GGA-PBEsol run on Y3LuW4N12 (No. 5) finished: formation energy referenced to the C2/c phases of YWN3 and LuWN3 = -5.598 meV/atom
GGA-PBEsol run on TiPdNiAl (No. 216) finished: E_form = -0.67 eV atom⁻¹
PET-OMAD-S (machine-learned potential) run on La3Pd2NiSn3 (No. 157), aluminum at the tin position (AlSn), 1 in 9 finished: substitution energy = 0.48 eV
HISS+SOC run on Tl2Cu2HfSe4 (No. 12), (010)-oriented surface, 7.7 Å film finished: IP = 5.93 eV